Computed values

HSE06+TS (on r2SCAN+D4's structures) predicts that Te₂SO₇ in Pmn2₁ (scheme: MBD, parts: layers) has an exfoliation energy per unit area (HSE06+TS-vdW) of 40.3 meV/Å².
r2SCAN+U gives a (112̄0)-oriented YNi₄In₃O₁₄ surface in R3̄m (ISPIN = 1) a surface energy σ of 1.88 J/m^2.
DFT-r2SCAN predicts that ordered Sn₀.₅Si₀.₅O₂ in P2₁/c has a formation energy per atom of -2.27 eV atom⁻¹.
Boltzmann equation in r2SCAN predicts that CsMoF4 in P21/c (temperature: 300) has a mean fractional phonon linewidth ⟨Γ/ω⟩ at T = 300 K from r²SCAN of 4.4 % and a proportion of the phonon thermal conductivity due to interband tunnelling at 300 K in r2SCAN of 39 %.
PBE0 gives ZnSiO₃ in Pnma a formation energy per atom of -2.15 eV atom⁻¹. In the lab, ZnSiO3 (orthorhombic, Pbca) shows a formation enthalpy of -2.554 eV/atom.
r2SCAN with the gap of HSE06, with independent particles gives Pt₂ThSe₄ in P4/mnc a film k at 248 nm of 2.02 and a Re(ñ) of the film at 248 nm of 2.31.
r2SCAN+rVV10 gives wurtzite AlSb in P6₃mc (temperature: 300) a max. principal κ_L (300 K, BTE, r2SCAN) of 46.12 W/(m·K), a mean κ_lat at 300 K with no phonon–isotope scattering (r2SCAN phonon BTE) of 47.07 W/(m·K), a Γ_4ph/Γ_total of heat-carrying phonons at 300 K (r2SCAN, BTE) of 22.3 %, a mean free path above which phonons carry half of the heat at 300 K (Boltzmann transport, r²SCAN) of 269.1 nm, an a-axis lattice thermal conductivity at 300 K (r2SCAN, phonon BTE) of 46.12 W/(m·K) and a lattice thermal conductivity along the b axis at 300 K (BTE, r2SCAN) of 46.12 W/(m·K). Measurements on AlSb (zincblende, F-43m) find a thermal conductivity of 0.56 W/(cm K) (polycrystal, 300 K, large grain).
r2SCAN+rVV10 gives ScMgAl₂ in I4/mmm a formation energy per atom of -0.24 eV atom⁻¹.
DFT-r2SCAN predicts that Zn4Si10O23F2 in P21212 has a shear modulus G of 27 GPa and an E of 67 GPa.
DFT-r2SCAN predicts that Ca₂Si₅N₈ in Cc has a max. principal κ_L (300 K, BTE, r2SCAN) of 7.54 W/(m·K).
DD-RSH-CAM gives α-V2O5 in Pmmn a calculated excess of the smallest direct bandgap over the fundamental bandgap at the DD-RSH-CAM level of 0.34 eV.
G0W0 with spin-orbit coupling predicts that RbInP in C2/m has a calculated E_g of 1.33 eV.
r2SCANh gives BeTiO₃ in R3̄ (remark: without LO-TO splitting) a highest Γ-point phonon frequency of 776 cm^-1.
phonons alone in r2SCAN, at 300 K gives ordered ScGa₀.₅Al₂.₅ in P4/mmm (spin-orbit: if heavy) a phonon contribution to the electrical resistivity at 300 K at the r2SCAN level, with any spin-orbit coupling (SOC) correction included of 7.43 μΩ·cm and an electron mean free path λ at 300 K (r2SCAN, with any SOC correction) of 19.4 nm.
r2SCAN's bands fitted to HSE06's (with spin-orbit coupling) gives Ga2SbAs in I-42d an E_CBM − E_VBM of the bands used (HSE06+SOC) of 0.97 eV.
r2SCAN+rVV10 gives a (211)-oriented chalcopyrite CdGeAs₂ surface a surface energy σ of 0.78 J/m^2.